Calculated properties

ordered PdIn0.25Ga0.75 in #146 was studied in r²SCAN, where its unscreened plasma energy of free electrons equals 4.70 eV, its least unscreened plasma energy over polarisations equals 4.61 eV, its lowest plasmon equals 13.20 eV, its sunlight absorbed by an opaque piece equals 41 %, its daylight through a 10 nm film equals 19 % and its width of hyperbolic range equals 0.00 eV. Within r²SCAN, As2Sc3Te in #139 is found to have a unscreened plasma energy of free electrons of 3.90 eV, a least unscreened plasma energy over polarisations of 3.73 eV, a lowest plasmon of 17.14 eV, a sunlight absorbed by an opaque piece of 61 %, a daylight through a 10 nm film of 40 % and a width of hyperbolic range of 0.00 eV. Cu2ZnAlSe4 in I-42m was studied in r²SCAN, where its unscreened plasma energy of free electrons equals 2.56 eV, its least unscreened plasma energy over polarisations equals 2.25 eV, its lowest plasmon equals 1.45 eV, its width of clear window above plasmon equals 0.41 eV, its sunlight absorbed by an opaque piece equals 71 % and its daylight through a 10 nm film equals 91 %. C4ScTa2Zr in #139 was studied in r²SCAN, where its unscreened plasma energy of free electrons equals 5.12 eV, its least unscreened plasma energy over polarisations equals 5.04 eV, its lowest plasmon equals 21.94 eV, its sunlight absorbed by an opaque piece equals 53 %, its daylight through a 10 nm film equals 34 % and its width of hyperbolic range equals 0.00 eV. Within r2SCAN+rVV10, TbPo in Fm-3m is found to have a unscreened plasma energy of free electrons of 5.54 eV, a lowest plasmon of 13.44 eV, a plasmonic quality −ε1/ε2 at 633 nm of 0.29, a sunlight absorbed by an opaque piece of 47 %, a daylight through a 10 nm film of 73 % and a mean interband ε2 from 800 to 2500 nm of 4.8. Within r²SCAN, Ag9Al2Sr3 in #71 is found to have a unscreened plasma energy of free electrons of 4.25 eV, a least unscreened plasma energy over polarisations of 3.59 eV, a lowest plasmon of 8.18 eV, a plasmonic quality −ε1/ε2 at 633 nm of 1.1, a sunlight absorbed by an opaque piece of 25 % and a daylight through a 10 nm film of 35 %. Within r²SCAN, Ge7Ti4Zn in #119 is found to have a unscreened plasma energy of free electrons of 2.68 eV, a least unscreened plasma energy over polarisations of 1.52 eV, a lowest plasmon of 17.95 eV, a sunlight absorbed by an opaque piece of 44 %, a daylight through a 10 nm film of 16 % and a width of hyperbolic range of 0.00 eV. Al7Ni5Sc in #44 was studied in r²SCAN, where its unscreened plasma energy of free electrons equals 2.85 eV, its least unscreened plasma energy over polarisations equals 2.28 eV, its lowest plasmon equals 17.47 eV, its plasmonic quality −ε1/ε2 at 633 nm equals 0.05, its sunlight absorbed by an opaque piece equals 41 % and its daylight through a 10 nm film equals 26 %. Within r²SCAN, Hf4N5Nb in #87 is found to have a unscreened plasma energy of free electrons of 6.61 eV, a least unscreened plasma energy over polarisations of 4.87 eV, a lowest plasmon of 3.71 eV, a width of clear window above plasmon of 0.00 eV, a plasmonic quality −ε1/ε2 at 633 nm of 1.9 and a sunlight absorbed by an opaque piece of 21 %. Ag3Ca2Zn in #8 was studied in r²SCAN, where its unscreened plasma energy of free electrons equals 5.19 eV, its least unscreened plasma energy over polarisations equals 4.47 eV, its lowest plasmon equals 8.92 eV, its plasmonic quality −ε1/ε2 at 633 nm equals 1.0, its sunlight absorbed by an opaque piece equals 26 % and its daylight through a 10 nm film equals 35 %. MgSr3Zn8 in #160 was studied in r²SCAN, where its unscreened plasma energy of free electrons equals 4.35 eV, its least unscreened plasma energy over polarisations equals 4.07 eV, its lowest plasmon equals 10.75 eV, its plasmonic quality −ε1/ε2 at 633 nm equals 0.97, its sunlight absorbed by an opaque piece equals 25 % and its daylight through a 10 nm film equals 23 %. Cu6GaNi in #139 was studied in r²SCAN, where its unscreened plasma energy of free electrons equals 7.11 eV, its least unscreened plasma energy over polarisations equals 6.11 eV, its lowest plasmon equals 10.93 eV, its plasmonic quality −ε1/ε2 at 633 nm equals 0.87, its sunlight absorbed by an opaque piece equals 26 % and its daylight through a 10 nm film equals 30 %. LaMg4Sr3 in #123 was studied in r²SCAN, where its unscreened plasma energy of free electrons equals 3.15 eV, its least unscreened plasma energy over polarisations equals 2.35 eV, its lowest plasmon equals 9.53 eV, its plasmonic quality −ε1/ε2 at 633 nm equals 0.40, its sunlight absorbed by an opaque piece equals 38 % and its daylight through a 10 nm film equals 37 %. Within r²SCAN, Al4NdNi in #63 is found to have a unscreened plasma energy of free electrons of 4.15 eV, a least unscreened plasma energy over polarisations of 3.14 eV, a lowest plasmon of 15.24 eV, a sunlight absorbed by an opaque piece of 40 %, a daylight through a 10 nm film of 19 % and a width of hyperbolic range of 0.00 eV. Within r²SCAN, RuSc2Sn in #123 is found to have a unscreened plasma energy of free electrons of 4.02 eV, a least unscreened plasma energy over polarisations of 3.82 eV, a lowest plasmon of 13.19 eV, a plasmonic quality −ε1/ε2 at 633 nm of 0.04, a sunlight absorbed by an opaque piece of 43 % and a daylight through a 10 nm film of 22 %. AgAu6Ba2Bi in #12 was studied in r²SCAN, where its unscreened plasma energy of free electrons equals 3.21 eV, its least unscreened plasma energy over polarisations equals 1.95 eV, its lowest plasmon equals 8.71 eV, its plasmonic quality −ε1/ε2 at 633 nm equals 0.39, its sunlight absorbed by an opaque piece equals 42 % and its daylight through a 10 nm film equals 29 %. Within r²SCAN, PdSnY in #189 is found to have a unscreened plasma energy of free electrons of 3.02 eV, a least unscreened plasma energy over polarisations of 2.55 eV, a lowest plasmon of 13.84 eV, a plasmonic quality −ε1/ε2 at 633 nm of 0.04, a sunlight absorbed by an opaque piece of 47 % and a daylight through a 10 nm film of 28 %. AgIn5Sc2 in #55 was studied in r²SCAN, where its unscreened plasma energy of free electrons equals 4.28 eV, its least unscreened plasma energy over polarisations equals 4.16 eV, its lowest plasmon equals 12.15 eV, its plasmonic quality −ε1/ε2 at 633 nm equals 0.44, its sunlight absorbed by an opaque piece equals 36 % and its daylight through a 10 nm film equals 18 %. Within r²SCAN, Pd8Al2S in C2/m is found to have a unscreened plasma energy of free electrons of 3.57 eV, a least unscreened plasma energy over polarisations of 2.72 eV, a lowest plasmon of 16.30 eV, a plasmonic quality −ε1/ε2 at 633 nm of 0.02, a sunlight absorbed by an opaque piece of 43 % and a daylight through a 10 nm film of 26 %. AlNiRhY2 in #44 was studied in r²SCAN, where its unscreened plasma energy of free electrons equals 4.12 eV, its least unscreened plasma energy over polarisations equals 2.75 eV, its lowest plasmon equals 13.11 eV, its plasmonic quality −ε1/ε2 at 633 nm equals 0.21, its sunlight absorbed by an opaque piece equals 41 % and its daylight through a 10 nm film equals 29 %. Within r²SCAN, Pd2Cu3Au in Cmmm is found to have a unscreened plasma energy of free electrons of 6.01 eV, a least unscreened plasma energy over polarisations of 5.86 eV, a plasmonic quality −ε1/ε2 at 633 nm of 0.57, a sunlight absorbed by an opaque piece of 34 %, a daylight through a 10 nm film of 27 % and a width of hyperbolic range of 0.00 eV. Ga3Ir2Li3 in #160 was studied in r²SCAN, where its unscreened plasma energy of free electrons equals 5.53 eV, its least unscreened plasma energy over polarisations equals 3.79 eV, its lowest plasmon equals 14.89 eV, its plasmonic quality −ε1/ε2 at 633 nm equals 0.81, its sunlight absorbed by an opaque piece equals 30 % and its daylight through a 10 nm film equals 33 %. LaSn6Sr in #166 was studied in r²SCAN, where its unscreened plasma energy of free electrons equals 4.41 eV, its least unscreened plasma energy over polarisations equals 3.59 eV, its lowest plasmon equals 12.77 eV, its plasmonic quality −ε1/ε2 at 633 nm equals 0.70, its sunlight absorbed by an opaque piece equals 27 % and its daylight through a 10 nm film equals 20 %. Al2PtRu in #225 was studied in r²SCAN, where its unscreened plasma energy of free electrons equals 4.45 eV, its lowest plasmon equals 19.89 eV, its sunlight absorbed by an opaque piece equals 49 %, its daylight through a 10 nm film equals 34 % and its mean interband ε2 from 800 to 2500 nm equals 24.